Simulation summary

Calculations on L12 Ni3Ge [Pm-3m] (+2.4% uniaxial strain along [111]) with PBEsol (remark: doubtful) yield an average DOS within approximately ±0.2 eV of the Fermi level of 0.486 states/eV per atom.

With r2SCAN+D3(BJ), we obtain for SnGe [F-43m] (+1.6% biaxial strain in the (001) plane) an average DOS within approximately ±0.2 eV of the Fermi level of 0.014 states/eV per atom, an E_strained − E_unstrained of 4.165 meV/atom and an avg. in-plane stress (+ = tension) of 1.461 GPa.

Calculations on D022 TaAl3 [I4/mmm] with r2SCAN yield an average DOS within approximately ±0.2 eV of the Fermi level of 0.134 states/eV per atom, a ħω_p (directional average) of 1.903 eV, an intraband plasma energy for polarisation parallel to the basal plane of 1.874 eV, a Drude plasma frequency for light polarized along c of 1.961 eV, an orientation-averaged ρλ product of 56.29 10⁻¹⁶ Ω m² and a product of resistivity and electron mean free path in the ab plane of 63.16 10⁻¹⁶ Ω m².

Calculations on breithauptite (NiSb) (-1.5% uniaxial strain along [0001]) with PBEsol yield an average DOS within approximately ±0.2 eV of the Fermi level of 0.530 states/eV per atom, an average band velocity magnitude at E_F of 5.963 10⁵ m/s, a ħω_p (directional average) of 6.414 eV, an intraband plasma energy for polarisation parallel to the basal plane of 6.640 eV, a Drude plasma frequency for light polarized along c of 5.935 eV and an orientation-averaged ρλ product of 9.206 10⁻¹⁶ Ω m².

With WC, we obtain for body-centered cubic Nb (at 3 GPa) an average DOS within approximately ±0.2 eV of the Fermi level of 1.471 states/eV per atom and an average band velocity magnitude at E_F of 5.775 10⁵ m/s.

Calculations on Li2IrGa [F-43m, #216] with optB88-vdW yield an average DOS within approximately ±0.2 eV of the Fermi level of 0.294 states/eV per atom and an average band velocity magnitude at E_F of 8.163 10⁵ m/s.

Calculations on AgAuI2 [I4/mcm, #140] with LAK yield an average DOS within approximately ±0.2 eV of the Fermi level of 0.472 states/eV per atom.

With WC, we obtain for MAX-phase Ti2AlN (-2.4% biaxial strain in the (0001) plane) an average DOS within approximately ±0.2 eV of the Fermi level of 0.441 states/eV per atom, an E_strained − E_unstrained of 16.97 meV/atom and an avg. in-plane stress (+ = tension) of -9.155 GPa.